Task: estimate the r2SCAN+rVV10 result for Pt2InSe3 (P-3m1).
Answer: volume 21.1 Å³/atom

Task: estimate the DFT-r2SCAN result for NaDyTi2O6 (Pmn21).
Answer: electronic permittivity 5.50, lowest optical vibration at Γ 99 cm⁻¹, highest vibration at Γ, with the longitudinal shift 814 cm⁻¹ and mean frequency of the polar vibrations 155 cm⁻¹

Task: estimate the r2SCAN+rVV10 result for orthorhombic sodium magnesium phosphate (NaMgPO₄) (Pnma, orthorhombic).
Answer: static dielectric constant 5.9

Q: What does DFT-r2SCAN give for Ti2NH (P-421m)?
A: The magnetic moment is 0.00 μB/atom.

Task: estimate the DFT-r2SCAN result for ThAgAsO (P4/nmm).
Answer: shear modulus 60 GPa and Young's modulus 153 GPa

Q: What does HSE06+D3 give for trigonal Bi₃TeI₇ (P3m1, trigonal)?
A: The magnetic moment is 0.00 μB/atom.

Task: estimate the PBEsol with the coupling to phonons result for rhombohedral In₃Hg (R3̄m, rhombohedral).
Answer: Sommerfeld coefficient γ 9.66 mJ/(mol K²)

Q: What does r2SCAN+rVV10 give for SrGaHfN3 (Cmcm)?
A: The volume is 14.1 Å³/atom.

Task: estimate the DFT-HSE06 result for cubic Cs₂SbF₇ (Fm3̄m, cubic).
Answer: computed least direct gap 2.48 eV

Q: What does r2SCAN+D4 give for BiI3 (Cmcm)?
A: The density-of-states mass of the electrons is 2.55 mₑ, the electrons' least distance to the next band, among the states near their edge is 0.00 eV, the electron mass in the lightest direction is 0.61 mₑ, the electron mass in the heaviest direction is 2.75 mₑ, the electrons' distance to the next band at their edge is 0.05 eV and the density-of-states mass of the holes is 2.76 mₑ.

Task: estimate the phonons alone in r2SCAN, at 300 K result for A15 IrNb₃.
Answer: mean free path of electrons at 300 K 5.4 nm

Q: What does r2SCAN+rVV10 give for cubic YRa₂SbO₆ (Fm3̄m, cubic)?
A: The magnetic moment is 0.00 μB/atom.

Q: What does symmetry alone (an inversion centre) give for orthorhombic Pb₃Mg (Immm, orthorhombic)?
A: The mean spin splitting at the Fermi level in r2SCAN is 0.000 meV.

Task: estimate the DFT-r2SCAN result for CsKCl2F2 (I4mm).
Answer: density 3.02 g/cm³, energy above competing phases 23 meV/atom and cohesive energy 2.97 eV/atom

Q: What does DFT-r2SCAN give for Rb3AgO2 (Ibam)?
A: The magnetic moment is 0.00 μB/atom.

Q: What does Boltzmann equation in PET-MAD, on a structure that the potential relaxed and DFT didn't give for YNb3S6 (R32) (temperature: 300)?
A: The mean lattice thermal conductivity at 300 K by the Boltzmann equation in a learned potential is 10.79 W/(m K), the lattice thermal conductivity in its best direction at 300 K by the Boltzmann equation in a learned potential is 13.36 W/(m K), the lattice thermal conductivity in its worst direction at 300 K by the Boltzmann equation in a learned potential is 5.64 W/(m K), the ratio of the best direction's lattice thermal conductivity to the worst's at 300 K by the Boltzmann equation in a learned potential is 2.37, the mean lattice thermal conductivity with one isotope of each element at 300 K by the Boltzmann equation in a learned potential is 10.87 W/(m K) and the mean width of the phonons, as a share of their frequency, at 300 K by the Boltzmann equation in a learned potential is 0.5 %.